Calculated properties

Within PBEsol on HSE06 geometries, the yttrium-strontium pair (Y_Hf–Sr_Hf) in ordered Hf0.5Zr0.5O2 (Pc) (polar orthorhombic phase, Hf and Zr in alternate (001) planes, charge 0, spin 1/2, about C1 symmetry, nucleus: Zr with 7 O at 2.06 to 2.23 Å, 2.13 Å from the atom with the most spin) (remark: a lower, rearranged state exists; the isotropic part lacks core polarization) is found to have a Zr-91 spin-dipolar hyperfine constant A_dip (A∥ = A_iso + 2A_dip) of -0.27 MHz.
Within r²SCAN on HSE06 geometries, the magnesium-carbon pair (Mg_Zr–C_O) in monoclinic ZrO2 (charge +1, spin 1/2, on the O site with 3 Zr at a mean 2.09 Å, about C1 symmetry, nucleus: Zr with 6 O at 2.02 to 2.33 Å and 1 C at 2.36 Å, 2.36 Å from the atom with the most spin) (remark: this charge is never the stable one; the isotropic part lacks core polarization; in a test radical the isotropic part was over 25% off the all-electron value) is found to have a Zr-91 spin-dipolar hyperfine constant A_dip (A∥ = A_iso + 2A_dip) of -6.19 MHz.
The hydrogen-lanthanum pair (H_i–La_Zr) in zircon-type ZrSiO4 (charge +1, spin 1/2, about C1 symmetry, nucleus: Zr with 8 O at 2.06 to 2.30 Å, 2.22 Å from the atom with the most spin) was studied in HSE06 hybrid DFT (remark: this charge is never the stable one; the isotropic part lacks core polarization), where its Zr-91 spin-dipolar hyperfine constant A_dip (A∥ = A_iso + 2A_dip) equals 0.55 MHz.
Within PBEsol on HSE06 geometries, Zr on Si's site next to interstitial F in α-quartz SiO2 (P3221) (charge 0, spin 1/2, about C1 symmetry, nucleus: Zr with 4 O at 1.91 to 2.16 Å and 1 F at 2.07 Å, part of the defect, 2.16 Å from the atom with the most spin) (remark: the isotropic part lacks core polarization) is found to have a Zr-91 spin-dipolar hyperfine constant A_dip (A∥ = A_iso + 2A_dip) of -1.48 MHz.